Computed values

B3N2P [I-4m2, #119], -0.8% [110] uniaxial strain by DFT (r2SCAN) → mean transverse strain 0.142 %
ordered Hf0.5Zr0.5TaGe [I4mm, #107], +0.5% [110] uniaxial strain by DFT (r2SCAN) → mean transverse strain -0.073 %
Si3Ge2Sn [I-4m2, #119], +1.2% [001] uniaxial strain by DFT (r2SCAN) → mean transverse strain -0.319 %
HfAlC2 [P4/mmm], -1.2% uniaxial strain along [001] by DFT (r2SCAN) → mean transverse strain 0.273 %